formula  case  theory  remark  result
amorphous SiO2 with 4.1 OH per nm²  reaction [C2H3O2]* + Mo(CO)6 → [C2H3O2]Mo(CO)5* + CO at a full inhibitor layer of acetic acid (bound by AcOH + OH* → C2H3O2* + H2O; 3.4 per nm²), 1.45 nm² cell  r2SCAN+rVV10  not checked against measurements; from a constrained structure, not a true saddle; one patch of a glass that a learned potential made; the slab has a lower form  transition-state energy (relative to the separated reactants) 0.69 eV; activation barrier (from the adsorbed state) 1.39 eV
clean Ru(0001) surface  reaction Ru(tmm)(CO)3 → C7H5O3Ru* + H* (by C-H scission; Ru(tmm)(CO)3 = tricarbonyl(trimethylenemethane)ruthenium) at a full inhibitor layer of trimethylamine (bound by NMe3 → C3H8N* + ½ H2; 3.2 per nm²), less one molecule per cell,, 1.57 nm² supercell  optB88-vdW//r2SCAN+rVV10  not checked against measurements; other bonds change too; the top may be a constrained point on the way into the layer  transition-state energy (relative to the separated reactants) -0.54 eV; shift of the transition-state energy by the inhibitor (inhibited less uninhibited surface, each at its best site) 2.19 eV